r2SCAN predicts that an O atom (bonded to 2 In and 1 Zn; 3.15 Å from the defect) at an O vacancy holding two H (charge 0; as two H on metals; the missing O was bonded to 4 In; nearest metals In at 2.1 Å, In at 2.2 Å, In at 2.6 Å, In at 2.6 Å and In at 3.3 Å) in amorphous oxide with a metal composition of In:Ga:Zn = 4:2:3 (remark: such values missed their lab check; a learned potential made the glass) has a quadrupole coupling C_Q of ¹⁷O of 4.79 MHz and a field-gradient asymmetry η of 0.69. LAK on r2SCAN geometries gives an O atom (bonded to 2 Ga and 1 Zn; 3.87 Å from the defect) at an O vacancy (charge +2; the missing O was bonded to 1 Ga and 3 Zn; nearest metals Ga at 2.3 Å, Zn at 2.6 Å, Zn at 3.1 Å, Zn at 3.5 Å and Ga at 3.6 Å) in low-density a-InGaZnO4 model with ρ = 5.53 g·cm⁻³ (remark: such values missed their lab check; a learned potential made the glass) a quadrupole coupling C_Q of ¹⁷O of 5.36 MHz. LAK on r2SCAN geometries gives an O atom (bonded to 4 In at 2.15 to 2.42 Å) in amorphous oxide with a metal composition of In:Ga:Zn = 10:1:1 (defect-free, quenched sample 3) (remark: such values missed their lab check; a learned potential made the glass) a quadrupole coupling C_Q of ¹⁷O of 2.73 MHz. HSE06 on r2SCAN geometries predicts that an O atom (of a hydroxyl; neighbours Zn at 1.92 Å (which has 3 O), Zn at 2.04 Å (5 O); H at 0.990 Å; 0.99 Å from the defect) at an O vacancy holding two H (charge +2; as one H on metal and a hydroxyl; the missing O was bonded to 1 In, 1 Ga and 2 Zn; nearest metals Ga at 1.9 Å, Zn at 2.0 Å, Zn at 2.2 Å, In at 3.1 Å and Ga at 3.5 Å) in amorphous oxide with a metal composition of In:Ga:Zn = 1:3:6 (remark: such values missed their lab check; a learned potential made the glass; the sign means little, as η is near 1) has a quadrupole coupling C_Q of ¹⁷O of -4.42 MHz and a field-gradient asymmetry η of 0.90. r2SCAN gives an O atom (bonded to 2 Ga and 2 Zn; 3.35 Å from the defect) at an O vacancy holding one H (charge -1; as H on metal; the missing O was bonded to 3 Ga; nearest metals In at 1.6 Å, Zn at 1.7 Å, In at 2.6 Å, Ga at 2.7 Å and Zn at 3.9 Å) in amorphous In-Ga-Zn oxide (In:Ga:Zn = 1:2:1) (remark: such values missed their lab check; a learned potential made the glass; metals trap two of the electrons, and in HSE06 such forms are almost never as stable as charge +1; the sign means little, as η is near 1) a quadrupole coupling C_Q of ¹⁷O of -4.11 MHz and a field-gradient asymmetry η of 0.91. LAK on r2SCAN geometries gives an O atom (bonded to 1 In and 3 Zn; 2.71 Å from the defect) at an O vacancy (charge +2; the missing O was bonded to 1 In and 2 Zn; nearest metals Zn at 2.2 Å, In at 2.6 Å, Zn at 2.9 Å, Zn at 3.2 Å and In at 3.2 Å) in amorphous In-Ga-Zn oxide (In:Ga:Zn = 3:1:2) (remark: such values missed their lab check; a learned potential made the glass) a quadrupole coupling C_Q of ¹⁷O of -2.10 MHz. r2SCAN gives an O atom (bonded to 2 In and 1 Ga; 3.19 Å from the defect) at an O vacancy (charge 0; the missing O was bonded to 1 In and 2 Ga; nearest metals Ga at 1.6 Å, In at 1.6 Å, Ga at 2.7 Å, Ga at 3.0 Å and In at 3.2 Å) in amorphous indium-gallium oxide (1:1 In:Ga) (remark: such values missed their lab check; a learned potential made the glass; the sign means little, as η is near 1) a quadrupole coupling C_Q of ¹⁷O of 4.23 MHz and a field-gradient asymmetry η of 0.98. r2SCAN with semicore states gives an O atom (bonded to 3 Ga at 1.83 to 1.89 Å) in amorphous gallium-zinc oxide (2:1 Ga:Zn) (defect-free, quenched sample 2) (remark: such values missed their lab check; a learned potential made the glass) a quadrupole coupling C_Q of ¹⁷O of 5.19 MHz. r2SCAN predicts that an O atom (bonded to 2 In, 1 Ga and 1 Zn; to 2 In and 1 Zn without the defect; 3.63 Å from the defect) at an O vacancy holding one H (charge -1; as H on metal; the missing O was bonded to 2 In and 1 Ga; nearest metals Ga at 1.8 Å, In at 2.2 Å, In at 2.2 Å, Ga at 3.4 Å and In at 3.5 Å) in amorphous oxide with a metal composition of In:Ga:Zn = 2:3:1 (remark: such values missed their lab check; a learned potential made the glass; it may ionize in a larger cell; metals trap two of the electrons, and in HSE06 such forms are almost never as stable as charge +1; includes a lasting rearrangement of the glass; the sign means little, as η is near 1) has a quadrupole coupling C_Q of ¹⁷O of -3.15 MHz and a field-gradient asymmetry η of 0.93. r2SCAN with semicore states gives an O atom (bonded to 2 In and 2 Ga at 1.87 to 2.56 Å) in amorphous oxide with a metal composition of In:Ga:Zn = 3:1:1 (defect-free, quenched sample 2) (remark: such values missed their lab check; a learned potential made the glass) a quadrupole coupling C_Q of ¹⁷O of 4.43 MHz. LAK on r2SCAN geometries predicts that an O atom (bonded to 3 In and 1 Zn; 3.15 Å from the defect) at an O vacancy (charge +2; the missing O was bonded to 4 In; nearest metals In at 2.3 Å, In at 2.3 Å, In at 2.3 Å, In at 2.5 Å and In at 3.3 Å) in amorphous indium-zinc oxide (1:1 In:Zn) (remark: such values missed their lab check; a learned potential made the glass; the structure isn't a minimum in HSE06; includes a lasting rearrangement of the glass) has a quadrupole coupling C_Q of ¹⁷O of -1.37 MHz. HSE06 on r2SCAN geometries predicts that an O atom (bonded to 1 In and 3 Zn; 3.34 Å from the defect) at an O vacancy holding one H (charge -1; as H on metal; the missing O was bonded to 3 In and 1 Zn; nearest metals Zn at 1.8 Å, In at 1.8 Å, In at 2.2 Å, Zn at 2.9 Å and In at 3.2 Å) in amorphous In-Zn oxide (In:Zn = 2:1) (remark: such values missed their lab check; a learned potential made the glass; it may ionize in a larger cell; metals trap two of the electrons, and in HSE06 such forms are almost never as stable as charge +1) has a quadrupole coupling C_Q of ¹⁷O of 1.51 MHz. LAK on r2SCAN geometries predicts that an O atom (bonded to 2 In and 1 Ga; 3.40 Å from the defect) at an O vacancy (charge +2; the missing O was bonded to 2 In and 1 Zn; nearest metals In at 2.5 Å, In at 2.5 Å, Zn at 2.6 Å, Ga at 2.7 Å and Ga at 3.4 Å) in amorphous oxide with a metal composition of In:Ga:Zn = 2:1:1 (remark: such values missed their lab check; a learned potential made the glass) has a quadrupole coupling C_Q of ¹⁷O of 4.96 MHz. HSE06 on r2SCAN geometries gives an O atom (bonded to 1 In and 3 Zn; 3.19 Å from the defect) at interstitial H (charge -1; as a hydroxyl; nearest metals In at 2.6 Å, Zn at 2.7 Å, In at 2.8 Å, Zn at 2.8 Å and Zn at 2.9 Å) in amorphous indium-zinc oxide (1:2 In:Zn) (remark: such values missed their lab check; a learned potential made the glass; metals trap two of the electrons, and in HSE06 such forms are almost never as stable as charge +1; includes a lasting rearrangement of the glass) a quadrupole coupling C_Q of ¹⁷O of -2.46 MHz. r2SCAN gives an O atom (bonded to 3 Ga; 3.72 Å from the defect) at interstitial H (charge +1; as a hydroxyl; nearest metals Ga at 2.4 Å, Ga at 2.5 Å, In at 2.5 Å, Ga at 2.8 Å and Ga at 2.9 Å) in amorphous indium-gallium oxide (1:5 In:Ga) (remark: such values missed their lab check; a learned potential made the glass) a quadrupole coupling C_Q of ¹⁷O of 7.11 MHz and a field-gradient asymmetry η of 0.10. r2SCAN predicts that an O atom (bonded to 3 In and 1 Ga at 1.87 to 2.28 Å) in amorphous In-Ga-Zn oxide (In:Ga:Zn = 2:2:1) (defect-free, quenched sample 3) (remark: such values missed their lab check; a learned potential made the glass) has a quadrupole coupling C_Q of ¹⁷O of -2.83 MHz and a field-gradient asymmetry η of 0.56. r2SCAN predicts that an O atom (bonded to 3 In and 1 Ga; 3.59 Å from the defect) at an O vacancy (charge +2; the missing O was bonded to 1 In, 1 Ga and 2 Zn; nearest metals Zn at 2.0 Å, Ga at 2.1 Å, In at 2.3 Å, Zn at 2.8 Å and Zn at 3.0 Å) in amorphous oxide with a metal composition of In:Ga:Zn = 5:1:6 (remark: such values missed their lab check; a learned potential made the glass) has a quadrupole coupling C_Q of ¹⁷O of -2.12 MHz and a field-gradient asymmetry η of 0.73. r2SCAN predicts that an O atom (bonded to 1 Ga and 2 Zn; 3.96 Å from the defect) at interstitial H (charge +1; as a hydroxyl; nearest metals Ga at 2.2 Å, Zn at 2.4 Å, Zn at 2.5 Å, Zn at 2.6 Å and Ga at 2.7 Å) in amorphous gallium-zinc oxide (1:1 Ga:Zn) (remark: such values missed their lab check; a learned potential made the glass) has a quadrupole coupling C_Q of ¹⁷O of 4.34 MHz and a field-gradient asymmetry η of 0.82. LAK on r2SCAN geometries predicts that an O atom (bonded to 1 In, 1 Ga and 1 Zn at 1.80 to 2.11 Å) (the lower in coupling of 2 such) in amorphous oxide with a metal composition of In:Ga:Zn = 3:2:1 (defect-free, quenched sample 2) (remark: such values missed their lab check; a learned potential made the glass) has a quadrupole coupling C_Q of ¹⁷O of -3.33 MHz. LAK on r2SCAN geometries predicts that an O atom (bonded to 4 In; 3.27 Å from the defect) at an O vacancy holding two H (charge +2; as one H on metal and a hydroxyl; the missing O was bonded to 3 In; nearest metals In at 1.8 Å, In at 2.2 Å, In at 2.3 Å, In at 3.7 Å and In at 3.7 Å) in amorphous indium-gallium oxide (3:1 In:Ga) (remark: such values missed their lab check; a learned potential made the glass; the sign means little, as η is near 1) has a quadrupole coupling C_Q of ¹⁷O of -0.74 MHz. r2SCAN predicts that an O atom (bonded to 1 In and 2 Ga; 3.62 Å from the defect) at interstitial H (charge -1; as H on metal; nearest metals In at 1.8 Å, Ga at 2.1 Å, Ga at 3.1 Å, Ga at 3.4 Å and Ga at 3.7 Å) in amorphous In-Ga oxide (In:Ga = 1:2) (remark: such values missed their lab check; a learned potential made the glass; usually not the lowest form at this charge) has a quadrupole coupling C_Q of ¹⁷O of 4.72 MHz and a field-gradient asymmetry η of 0.07. r2SCAN predicts that an O atom (bonded to 3 In and 1 Ga at 1.98 to 2.43 Å) in amorphous oxide with a metal composition of In:Ga:Zn = 4:1:1 (defect-free, quenched sample 3) (remark: such values missed their lab check; a learned potential made the glass; the sign means little, as η is near 1) has a quadrupole coupling C_Q of ¹⁷O of -1.47 MHz and a field-gradient asymmetry η of 0.92. LAK on r2SCAN geometries gives an O atom (bonded to 1 Ga and 3 Zn at 1.87 to 2.12 Å) in amorphous oxide with a metal composition of In:Ga:Zn = 1:3:2 (defect-free, quenched sample 4) (remark: such values missed their lab check; a learned potential made the glass) a quadrupole coupling C_Q of ¹⁷O of 1.69 MHz. HSE06 on r2SCAN geometries predicts that an O atom (bonded to 3 In and 1 Zn; to 3 In without the defect; 3.86 Å from the defect) at interstitial H (charge -1; as a hydroxyl; nearest metals Zn at 2.4 Å, Zn at 2.4 Å, In at 2.7 Å, In at 2.7 Å and Ga at 2.7 Å) in amorphous oxide with a metal composition of In:Ga:Zn = 5:1:3 (remark: such values missed their lab check; a learned potential made the glass; it may ionize in a larger cell; metals trap two of the electrons, and in HSE06 such forms are almost never as stable as charge +1) has a quadrupole coupling C_Q of ¹⁷O of 2.36 MHz. LAK on r2SCAN geometries predicts that an O atom (bonded to 3 In and 1 Zn; 3.19 Å from the defect) at interstitial H (charge -1; as a hydroxyl; nearest metals Zn at 2.1 Å, In at 2.5 Å, In at 2.5 Å, In at 2.6 Å and In at 3.2 Å) in amorphous indium-zinc oxide (5:1 In:Zn) (remark: such values missed their lab check; a learned potential made the glass; it may ionize in a larger cell; metals trap two of the electrons, and in HSE06 such forms are almost never as stable as charge +1) has a quadrupole coupling C_Q of ¹⁷O of -1.79 MHz. LAK on r2SCAN geometries predicts that an O atom (bonded to 1 In and 2 Ga; 3.81 Å from the defect) at interstitial H (charge -1; as H on metal; nearest metals Ga at 1.5 Å, Ga at 2.6 Å, Ga at 2.9 Å, In at 2.9 Å and In at 3.3 Å) in amorphous indium-gallium oxide (2:1 In:Ga) (remark: such values missed their lab check; a learned potential made the glass; usually not the lowest form at this charge; includes a lasting rearrangement of the glass) has a quadrupole coupling C_Q of ¹⁷O of 5.37 MHz. r2SCAN gives an O atom (bonded to 3 Ga; 3.52 Å from the defect) at interstitial H (charge -1; as a hydroxyl; nearest metals Ga at 2.3 Å, Ga at 2.5 Å, Ga at 2.6 Å, Ga at 2.9 Å and Ga at 3.2 Å) in Ga2O3 (amorphous) (remark: such values missed their lab check; a learned potential made the glass; metals trap two of the electrons, and in HSE06 such forms are almost never as stable as charge +1; includes a lasting rearrangement of the glass) a quadrupole coupling C_Q of ¹⁷O of 5.58 MHz and a field-gradient asymmetry η of 0.57. HSE06 on r2SCAN geometries predicts that an O atom (bonded to 3 Ga; 2.25 Å from the defect) at interstitial H (charge +1; as a hydroxyl; nearest metals Ga at 2.3 Å, Zn at 2.5 Å, Ga at 2.5 Å, Ga at 2.5 Å and Zn at 2.8 Å) in amorphous oxide with a metal composition of In:Ga:Zn = 1:4:1 (remark: such values missed their lab check; a learned potential made the glass) has a quadrupole coupling C_Q of ¹⁷O of 4.02 MHz. r2SCAN gives an O atom (bonded to 2 Ga and 1 Zn; 3.80 Å from the defect) at interstitial H (charge -1; as a hydroxyl; nearest metals Zn at 2.3 Å, Ga at 2.5 Å, Ga at 2.5 Å, Zn at 2.6 Å and Zn at 2.8 Å) in amorphous oxide with a metal composition of In:Ga:Zn = 2:1:2 (remark: such values missed their lab check; a learned potential made the glass; metals trap two of the electrons, and in HSE06 such forms are almost never as stable as charge +1) a quadrupole coupling C_Q of ¹⁷O of 5.29 MHz and a field-gradient asymmetry η of 0.29.